- ordered In0.5Al0.5Sb (P3m1): RPBE+D3 (remark: doubtful: it includes the strain energy of another functional's geometry) ΔE_f -0.1 eV per atom